Simulation summary

At the PBEsol level, a sheet of NbO2 shows an enthalpy of formation of -2.37 eV/atom.
According to PBE, Ru2SnSi (ruthenium tin silicide) [No. 4] (remark: doubtful: it includes the strain energy of another functional's geometry) has an enthalpy of formation of -0.10 eV/atom.
According to PBE+D3(BJ), HfVS2Se2 [No. 164] has an enthalpy of formation of -1.05 eV/atom.
According to PET-OMAD-S (machine-learned potential), CdW6SiSe6 [No. 174] has an enthalpy of formation of -0.07 eV/atom.
At the PBEsol level, the Cu-Sn compound CuSn4 [No. 68] shows an enthalpy of formation of -0.03 eV/atom.
According to PBE+U, NbFeO2F2 [No. 74] has an enthalpy of formation of -2.58 eV/atom.
According to PBEsol, the Ti-Nb-Al compound TiNbAl6 [No. 12] (remark: doubtful: it includes the strain energy of another functional's geometry) has an enthalpy of formation of -0.42 eV/atom.
At the PBEsol level, TaSbO5 [No. 26] shows an enthalpy of formation of -2.10 eV/atom.
According to PBEsol, MnAg2GeS4 [No. 121] (remark: not the ground state) has an enthalpy of formation of -0.16 eV/atom.
At the PBE level, ZnGa2S4 [Ama2] shows an enthalpy of formation of -0.72 eV/atom.
At the MACE-MPA-0 (machine-learned potential) level, VMgPBr [No. 25] shows an enthalpy of formation of -0.36 eV/atom.
At the PBEsol level, Si2AlMo2N5 [No. 160] shows an enthalpy of formation of -0.62 eV/atom.
At the PET-MAD-S 1.6 (machine-learned potential) level, In2AlSb3 [P-3m1] shows an enthalpy of formation of -0.02 eV/atom.
At the MACE-MPA-0 (machine-learned potential) level, Zr3V2N5 (zirconium vanadium nitride) [No. 71] shows an enthalpy of formation of -1.39 eV/atom.
According to PBEsol, Pb3HfSn2O9 (lead hafnium tin oxide) [No. 65] has an enthalpy of formation of -1.86 eV/atom.
According to PET-OMAD-S (machine-learned potential), Ga5AsSb4 [No. 123] has an enthalpy of formation of 0.12 eV/atom.
According to PBE+D3(BJ), BiNbSe4 (bismuth niobium selenide) [No. 187] has an enthalpy of formation of -0.35 eV/atom.
According to SevenNet-l3i5 (machine-learned potential), Sc2InAlN4 (scandium indium aluminum nitride) [No. 10] has an enthalpy of formation of -1.10 eV/atom.
At the PBE+D3(BJ) level, Hf4S3Se3Te2 [No. 6] shows an enthalpy of formation of -1.32 eV/atom.
At the MACE-MPA-0 (machine-learned potential) level, CsLiNb2Se6 (cesium lithium niobium selenide) [No. 155] shows an enthalpy of formation of -0.71 eV/atom.
At the PBE level, HoVC4 (holmium vanadium carbide) [No. 55] shows an enthalpy of formation of 0.31 eV/atom.
According to PBEsol+D3(BJ), MgZnO2 (magnesium zinc oxide) [No. 8] (remark: doubtful: it includes the strain energy of another functional's geometry) has an enthalpy of formation of -2.10 eV/atom.
According to PBEsol+D3(BJ)-ATM+SOC, Al4PAs2Sb [R3m] has an enthalpy of formation of -0.29 eV/atom.
At the SevenNet-l3i5 (machine-learned potential) level, ZrTi3O8 (zirconium titanium oxide) [No. 8] shows an enthalpy of formation of -3.10 eV/atom.